According to r2SCAN with HSE06 band edges, Sb substituting for Ge (Sb(Ge)) in BaAl2Ge2O8 feldspar (8f position, fractional coordinates 0.08, 0.37, 0.52, synthesis conditions most favouring the defect) has a formation energy in the +1 charge state with the Fermi level at the valence band maximum of -1.76 eV, a formation energy in the 0 charge state with the Fermi level at the valence band maximum of 1.93 eV and a formation energy in the -1 charge state with the Fermi level at the valence band maximum of 6.05 eV.
According to HSE06 with spin–orbit coupling, CuPtRhS4 (Imma) has a Seebeck coefficient α at 900 K without doping of -552 μV K⁻¹.
At the DFT (r2SCAN) level, recoil-free γ-ray resonance absorption by gold-197 in SrAu2Zn (R-3m) shows an Au quadrupole splitting of 2.20 mm/s, a gold electric field gradient (Vzz) of 20.7 ×10²¹ V/m² and a ηQ(Au) of 0.00.
According to r2SCAN+rVV10 and r2SCAN, BiIn2S4 (P4/nnc) has an effective mass of the hole polaron of 3.7 m0.
According to HSE06 with spin–orbit coupling, free holes in BaBi2O5 (Cmcm) has a Seebeck coefficient S at room temperature and doping concentration 1e+18 cm⁻³ of -6 μV K⁻¹.
At the DFT (r2SCAN) level, La2TaPt3Si4 (P-4m2) shows a tantalum electric field gradient (Vzz) of 1.22 ×10²¹ V/m² and a ηQ(Ta) of 0.00.
At the hybrid DFT (HSE06) level, interstitial S in TiS2 (R-3m) shows an ε(2+/0) − Ev of 0.39 eV and an Ec − ε(2+/0) of 0.26 eV.
According to r2SCAN with spin–orbit coupling, LaFe4Sn6 (I-42m) has a lanthanum orbital moment m_orb for S ∥ c of -0.007 μ_B, an iron orbital moment m_orb for S ∥ c of 0.069 μ_B, a mL(La) with spins along the a direction of -0.003 μ_B and a mL(Fe) with spins along the a direction of 0.079 μ_B.